| Formula | Symmetry | System | Functional | Remark | net spin moment [Bohr magnetons per atom] |
|---|---|---|---|---|---|
| orthorhombic RuIrCo | Imm2, orthorhombic | (100) slab, 4.0 Å film | DFT (PBE) | - | 0.3 |
| modderite (CoAs) | - | (010) slab, 5.2 Å film | r2SCAN+rVV10 | - | 0.3 |
| orthorhombic AsVO4 | Cmcm, orthorhombic | - | DFT (PBE) | - | 0.3 |
| hexagonal Mn3Sn | P63/mmc, hexagonal | (0001) slab, 8.6 Å film | r2SCAN meta-GGA | - | 2.6 |
| Ti2CrN3 | P-3m1 | (10-10) surface, 7.7 Å film | DFT (PBEsol) | - | 0.2 |
| MnFePdSi | - | (110) thin film, about 8 Å thick, with Cu for the outermost Fe | r2SCAN meta-GGA | - | 1.2 |
| RhCo4 | I4/m | (110) surface, 7.9 Å film | RPBE | - | 1.6 |
| hexagonal Pr | P63/mmc, hexagonal | (0001) slab, 8.3 Å film | DFT (PBEsol) | doubtful | 1.7 |